PBEsol run on Al2 Ba1 O8 Sn2 [#147] finished: bulk modulus = 75 GPa
PET-OMAD-S (machine-learned potential) run on HfMo2N2 [Immm] finished: bulk modulus = 281 GPa
SevenNet-l3i5 (machine-learned potential) run on As1 F1 Sr1 [#63] (remark: doubtful: it relaxed to a cell whose proportions differ from the given one's by over 8%) finished: bulk modulus = 49 GPa
MACE-MPA-0 (machine-learned potential) run on Co1 Ge2 Os1 Y1 [#119] finished: bulk modulus = 129 GPa
PET-OMat-S (machine-learned potential) run on H6 Lu1 Rh1 [#166] finished: bulk modulus = 75 GPa
PET-OMat-S (machine-learned potential) run on Mo1 N2 Zr1 [#174] finished: bulk modulus = 262 GPa
PBEsol run on B4 Co2 Fe1 [#71] finished: bulk modulus = 300 GPa
PET-MAD-S 1.6 (machine-learned potential) run on B1 Pt6 Y2 [#225] (remark: doubtful: the cell is unstable against strain in DFT) finished: bulk modulus = 166 GPa
PBEsol run on MgZn3Te4 [P-43m] finished: bulk modulus = 46 GPa
PET-OMat-S (machine-learned potential) run on C1 Ge14 Si1 [#156] finished: bulk modulus = 62 GPa
MACE-MPA-0 (machine-learned potential) run on Cd1 Pt1 Zn7 [#42] finished: bulk modulus = 83 GPa
EAM (force field) run on Cu8 Ta1 [#139] finished: bulk modulus = 113 GPa
PBEsol run on Ti4CoRh [P4/mmm] finished: bulk modulus = 170 GPa
MACE-MPA-0 (machine-learned potential) run on HfNb2TiO8 [P2/m] finished: bulk modulus = 202 GPa
PBEsol run on RhRu5 [Cmmm] finished: bulk modulus = 335 GPa
PBEsol run on MoPdPt [Cmmm] finished: bulk modulus = 259 GPa